Computed values

When NbAu2 in P6/mmm (at 4 GPa) is calculated with r2SCAN meta-GGA (remark: without LO-TO splitting), the highest optical phonon frequency at Γ is 178 cm⁻¹.
We ran DFT-LDA on tetragonal lutetium scandium niobium oxide LuScNb2O8 in I-4m2, no. 119 and found that its cell volume per atom is 13 Å³ per atom.
When tetragonal ordered Cd0.5Zn0.5S in P-4m2, no. 115 is calculated with DSH, the calculated minimum direct band gap is 2.964 eV.
We ran r2SCAN meta-GGA on rhombohedral Al4NP2As in R3m, no. 160 and found that its enthalpy of formation is -0.6 eV atom⁻¹.
We ran PBEsol+DMFT on Cu2Sb-type MnAlGe in P4/nmm (at 5 GPa) and found that its largest local d moment surviving at long times in the paramagnet is 1.989 μ_B and its maximum equal-time d-shell moment is 2.600 μ_B.
When rhombohedral magnesium selenide MgSe in R3m, no. 160 is calculated with PET-MAD-S 1.6+D3(BJ) (machine-learned potential), the lowest Γ-point phonon frequency excluding acoustic modes (imaginary reported as negative) is 50.65 cm⁻¹, the average lattice thermal conductivity at room temperature is 18.29 W/(m·K), the lattice thermal conductivity perpendicular to the c axis at room temperature is 18.72 W/(m·K), the lattice thermal conductivity κL along c at room temperature is 17.44 W/(m·K) and the direction-averaged lattice contribution to the thermal conductivity at room temperature with every element isotopically pure is 19.97 W/(m·K).
When cubic intermetallic Zr2MoPt in Fm-3m, no. 225 is calculated with PET-OMAD-S (machine-learned potential), the enthalpy of formation is -0.5 eV atom⁻¹.
We ran PET-MAD-S 1.6 (machine-learned potential) on cubic ordered Mg0.25Zn0.75S in P-43m, no. 215 and found that its cell volume per atom is 20 Å³ per atom.
We ran GW (G0W0 from HSE06) on triclinic MgAgLiSiSe3Te in P1, no. 1 and found that its calculated minimum direct band gap is 2.884 eV.
When unstrained AgAlS2 (chalcopyrite, I-42d) is measured, the refractive index is 2.3. We ran DFT (PBEsol) on chalcopyrite AgAlS2 in I-42d (+1% uniaxial strain along [001]) and found that its lowest Γ-point phonon frequency excluding acoustic modes (imaginary reported as negative) is 35.90 cm⁻¹, its direction-averaged optical dielectric constant is 6.146, its polarization-averaged long-wavelength refractive index is 2.479 and its Δn (ne − no) is -0.058.
When LuTi2Al4 in I4/mmm is calculated with OFR2, the near-Fermi-level density of states (DOS, window half-width ≈ 0.4 eV) is 0.872 states/eV per atom.
We ran r2SCAN meta-GGA on Ca2Ag3Au in R-3m and found that its cell volume per atom is 22 Å³ per atom.
When MnZnSi in I4/mmm is calculated with HSE06 hybrid DFT (remark: doubtful), the cell volume per atom is 16 Å³ per atom.
When rhombohedral scandium indium sulfide ScInS2 in R-3m, no. 166 is calculated with optB88-vdW, the calculated minimum direct band gap is 1.364 eV.
We ran MS0 on Hf3NbCN3 in Pmmm and found that its enthalpy of formation is -1.4 eV atom⁻¹.
When chalcopyrite CuBSe2 in I-42d, no. 122 is calculated with r2SCAN+D3(BJ), the cell volume per atom is 17 Å³ per atom.